{"formula": "bare wurtzite ZnO(10-10)", "case": "surface Zn atom (bonded to 3 O, and to N of the adsorbate; level with the adsorbate-free surface's top heavy atom; one of 2 alike) beside the adsorbed product of the step ZrCp(NMe2)3 → Zr(C5H5)(NMe2)2* + NMe2*, coverage 0.75 per nm²", "xc": "r²SCAN on r²SCAN+rVV10 geometries", "remark": "the product may have lower forms", "Q_Bader of Zn (ground state) [e]": 1.22, "final-state Bader charge of Zn, including the core-hole charge [e]": 1.78}